H2 adsorbed on α-cristobalite SiO2(101) with 4.9 F per nm² (coverage 0.61 × 10¹⁴ cm⁻², molecular state) was studied in r2SCAN+rVV10, where its nearest nonbonded approach of adsorbate H to surface O equals 2.89 Å and its largest adsorption-induced change in H-H bond length equals 0.002 Å.